hydroxylated MgO(111), with 13.1 bridging OH per nm², surface Mg atom (bonded to 5 O, and to O of the adsorbate; 1.1 Å below the adsorbate-free surface's top heavy atom; one of 3 alike) beside reacted atomic O (turned into HO2 (with OH from the slab, on Mg)), coverage 1.09 per nm² by PBEsol ΔSCF on r2SCAN+rVV10 geometries (remark: its calibration, in a metal, may not carry over; other products may be lower) -> Mg 2p3/2 core ionization energy (relative to the vacuum level of the surface with no adsorbate, calibrated using one experimental peak) 51.44 eV